Computed values

With DFT-r2SCAN, we obtain for CaSn5 in Cmmm an ε″ (interband, 0.5 eV) of 158, an ε″ (interband, 0.75 eV) of 101, an ε″ (interband, 1 eV) of 58, an ε″ (interband, 1.25 eV) of 46, an ε″ (interband, 1.5 eV) of 33 and an ε″ (interband, 2 eV) of 19.
With DFT-HSE06, we obtain for Ac3Pa2N5S2 in #139 a theoretical band gap of 1.94 eV.